First-principles data

| compound | symmetry | case | theory | remark | result |
|---|---|---|---|---|---|
| gas-phase dissociation Pt(MeCp)Me2(NH2)⁻ (rearranged) → PtMe2(NH2) + MeCp⁻ | - | - | ωB97M-V//ωB97X-D3(BJ) | not checked against measurements | dissociation energy (T = 0 K) 1.95 eV |
| SiO2(101) surface (α-cristobalite) bearing 4.9 OH/nm² as single silanols | - | reaction O-Mn(C5H5)* + N2H4 → O-Mn(NHNH2)* + CpH (co-reactant's ligand exchange; following O-H* + MnCp2 → O-Mn(C5H5)* + CpH; the grafted Mn is bonded to one O and one OH of the surface), 1.63 nm² cell | transition-state theory on ωB97M-V//r2SCAN+rVV10 | r2SCAN+rVV10 missed its lab check on barriers; the products lie above the transition state; the reference surface isn't in its lowest form | lg(k/s⁻¹), adsorbed state → TS, at 400 °C 3.2 |
| initially clean monoclinic WO3(001) with 3.7 × 10¹⁴ O atoms per cm² replaced, each by 2 Br atoms | - | 1.08 nm² cell | r2SCAN+rVV10 | - | back-bond scission count per cell 0 |
| reaction Ir(Cp)* → Ir(cyclo[CCHCHCHCH])* + H* on Ir(211) | - | - | harmonic transition-state theory on rev-vdW-DF2 | this method missed its lab check on barriers; an adsorbate's ring lies on the surface, and has nearly left its metal | lg(k_rev/s⁻¹) at 300 °C, site-normalised, unit coverages 5.7 |
| NiCl2(g) + HCHO(g) → Ni(s) + CO(g) + 2 HCl(g) | - | - | CCSD(T) with measured sublimation enthalpies | - | change in enthalpy on reaction, ΔH, at 298 K -1.20 eV |
| TiAl | P4/mmm, No. 123 | free-standing [110] nanowire (d = 0.93 nm), indices of the four-atom cell, 12 atoms per repeat, as Al6Ti6 | r2SCAN meta-GGA | magnetic here, unlike the bulk, perhaps spuriously | mean relative bond-length change Δd/d_0 on relaxing the ideal bulk-truncated structure -1.6 %; max. NW cross-sectional width (nucleus to nucleus) 8.1 Å |
| TiAlN2 | I41/amd | C trapped at a vacancy of Al, C next to 1 N, host N displaced off the lattice sites | r2SCAN meta-GGA | not checked against measurements; a site further from the vacancy may bind it more; the lone vacancy reconstructs, with one Ti atom moved from its own site to a site of Al | interstitial C–vacancy binding energy without zero-point correction (positive = attractive) -0.05 eV; ZPE-corrected binding energy of interstitial carbon to the vacancy (positive for attraction) -0.04 eV |
| bare (001) surface of C54-TiSi2 | - | surface Ti atom (bonded to H and 7 Si, and to Si of the adsorbate; 0.1 Å above the adsorbate-free surface's top heavy atom) beside intact adsorbed SiH3Cl, coverage 0.64 per nm² | r2SCAN ΔSCF on r2SCAN+rVV10 geometries | its lab check passed, but had no case like this; the thin slab distorts; the surface is metastable, as it has a lower form; its calibration, in a metal, may not carry over; at best metastable, as a reacted form is lower | binding energy of the Ti 2p3/2 photoemission line (zero at the Fermi level, calibrated using one measured line) 453.88 eV |
| cubic SrTiO3 | - | Ca_Sr defect | HSE06 hybrid DFT | the carriers may be the host's own; a charge may not be stable | highest stable defect charge state 2 e |
| baddeleyite (ZrO2) | - | Ga_Zr-Ge_Zr associate, charge -1 | r2SCAN meta-GGA | such values missed their lab check, which had only other elements | initial-state Zr 3d core-level binding energy shift relative to the pristine crystal for an atom 3.0 Å from the defect center -0.33 eV; initial-state Zr 3d core-level binding energy shift relative to the pristine crystal for an atom 3.9 Å from the defect center -0.36 eV; initial-state Zr 3d core-level binding energy shift relative to the pristine crystal for an atom 4.2 Å from the defect center -0.17 eV; initial-state Zr 3d core-level binding energy shift relative to the pristine crystal for an atom 5.5 Å from the defect center -0.31 eV |
| SiCl4 adsorbed on Ni/Si-terminated NiSi(111) precovered with 1.9 dmap per nm² | - | 1.54 nm² cell, dmap: 1-dimethylamino-2-propoxide | RPBE//rev-vdW-DF2 | the same calculation in rev-vdW-DF2 missed its lab check on clean surfaces; the layer has a lower arrangement that the search missed; the clean surface's cell may differ in width | coverage-induced change in adsorption energy from the clean surface (positive if weaker) 0.11 eV |
| amorphous 2:1:3 indium-gallium-zinc oxide | - | O atom (of a hydroxyl; neighbours Ga at 2.00 Å (which has 5 O), Zn at 2.04 Å (4 O), In at 2.35 Å (6 O); H at 0.974 Å; 0.97 Å from the defect) at interstitial H (charge +1; as a hydroxyl; nearest metals Ga at 2.4 Å, In at 2.5 Å, Zn at 2.6 Å, Zn at 2.7 Å and In at 3.2 Å) | r2SCAN meta-GGA | not checked against measurements; a learned potential made the glass; includes a lasting rearrangement of the glass; without the cell's charged background, about 0.2 eV higher per unit of positive charge; with the core hole its sign may differ | initial-state O 1s core-level shift (CLS) from the mean O binding energy in the defect-free film 0.87 eV; O 1s binding energy shift in the initial-state approximation, relative to the same atom without the defect 1.06 eV |
| InP (F-43m) with Cl on 3.12% of the P sites (6.1×10²⁰ cm⁻³) | - | periodic array of neutral dopants, at the undoped r2SCAN+rVV10 lattice, site symmetry m, no spin-orbit coupling | TASK on r2SCAN geometries | not checked against measurements; the host is distorted throughout the cell; other states lie between the host-like edges | computed bandgap shift upon doping, measured between the host-like band edges 0.067 eV |
| gas-phase proton-transfer reaction SiCl4 + CH3C(O)OH → SiCl3OC(CH3)(O) + HCl | - | - | transition-state theory with Eckart tunneling on ωB97M-V//ωB97X-D3(BJ) | this method missed its lab check on rates; part of the path wasn't followed, so the barrier may be higher | log10 P_rxn (per collision, T = 100 °C, high-pressure limit) -13.8; log10 P_rxn (per collision, T = 200 °C, high-pressure limit) -12.1; log10 P_rxn (per collision, T = 300 °C, high-pressure limit) -10.9; log10 P_rxn (per collision, T = 400 °C, high-pressure limit) -10.1 |
| amorphous HfO2 with a surface OH density of 6.7 nm⁻² | - | band of the bend of OH bonded to two Hf (the 4th highest in wavenumber of 4 such; one mode per cell) at the reacting site before the step O-H* + HfCl4 → O-HfCl3* + HCl, 1.2 nm² cell | DFT (PBEsol) | such values missed their lab check in r2SCAN+rVV10; one small patch, and a learned potential made the glass; less sure, as it couples to atoms that were held | harmonic wavenumber 450 cm^-1 |
| amorphous 2:3:1 indium-gallium-zinc oxide | - | Ga atom (bonded to 4 O; 3.22 Å from the defect) at an O vacancy holding one H (charge +1; as H on metal; the missing O was bonded to 2 Ga and 1 Zn; nearest metals Ga at 1.7 Å, Zn at 2.2 Å, Ga at 2.2 Å, Zn at 2.8 Å and Ga at 3.2 Å) | r2SCAN meta-GGA | not checked against measurements; a learned potential made the glass; includes a lasting rearrangement of the glass; without the cell's charged background, about 0.2 eV higher per unit of positive charge; with the core hole its sign may differ | initial-state Ga 1s core-level shift (CLS) from the mean Ga binding energy in the defect-free film 0.45 eV; Ga 1s binding energy shift in the initial-state approximation, relative to the same atom without the defect 0.19 eV |
| α-Al2O3 | R-3c | Zr on Al's site next to interstitial H, charge +1, spin 1/2, about C1 symmetry, nucleus: Zr with 1 H at 1.93 Å and 6 O at 1.99 to 2.14 Å, part of the defect, 1.93 Å from the atom with the most spin | r2SCAN on HSE06 geometries | this charge is never the stable one; the isotropic part is numerically unsure by about 3 MHz; the isotropic part lacks core polarization; in a test radical the isotropic part was over 25% off the all-electron value | ⁹¹Zr Fermi contact term A_iso -58.3 MHz |
| Al-doped polar orthorhombic Hf0.75Zr0.25O2 (Pca2₁) with Al on 6.25% of cation sites and charge-compensating vacancies on 1.56% of O sites | - | stress-free, one quasi-random Hf23Zr7Al2O63 cell | r2SCAN meta-GGA | not checked against measurements | unit-cell parameter a 5.255 Å; lattice constant b 5.019 Å; c-axis lattice parameter 5.055 Å |
| Ni3Si | Pm-3m, No. 221 | Na_Ni defect | r2SCAN meta-GGA | - | partial charge on sodium from Bader analysis 0.73 e; magnetic moment on the Na atom 0 Bohr magnetons; relaxation volume 7.4 Å^3; shortest Na-Ni interatomic distance 2.50 Å; shortest Na-Si interatomic distance 2.60 Å |
| isolated slab with 6 metal-atom layers built from bulk ferroelectric Pca21 ZrO2 in the (001) orientation | - | polar axis c, 1×2 cell, with 2 × (OH⁻ added on the positive face and H⁺ added on the negative face), doped with 1 Zn for Zr and 1 O vacancy per 53 Å² cell, dopants in the middle layers | r2SCAN+rVV10 | not checked against measurements; the doped film is only metastable; includes a rearrangement of a face; sensitive to the arrangement of H; its sign can depend on which middle layer the dopants took | ΔE_vac(doped) − ΔE_vac(undoped) with ΔE_vac taken as positive minus negative polar face -1.52 eV |
| tetragonal (P42/nmc) phase of Hf0.75Zr0.25O2 doped with Al on 12.5% of cation sites, with 3.12% of the O sites vacant for charge compensation | - | stress-free, one quasi-random Hf21Zr7Al4O62 cell | r2SCAN+rVV10 | the tetragonal cell is distorted, and is tetragonal only on average | effective coordination number of zirconium 6.8; mean bond distance of Zr to its bonded neighbours 2.153 Å |
| As on Si's site near the interface of SiO2 on Si3N4 | - | 1.1 Å into the amorphous SiO2 from interface 2, at a site bonded to 1 N + 3 O | HISS | one site in one model; the same calculation in HSE06 missed its lab check | effective correlation energy U_eff at charge state 0 0.15 eV |
| step SiBr* + H* → HBr* + Si* on the (110) facet of W | - | - | RPBE//rev-vdW-DF2 | only an estimate, as no saddle converged | E_act vs. separately adsorbed reactants 2.26 eV |
| AlSb | F-43m | cleavage on the (111) plane, with a stepped cut in a cell of 8.73 × 8.73 Å at 60° | r2SCAN meta-GGA | not checked against measurements; the clean faces are a reconstruction, which may need heat to form; may depend on the slab's thickness | work of cleavage into two relaxed surfaces with the energetically most favourable structure found at the r2SCAN level 1.555 J m-2 |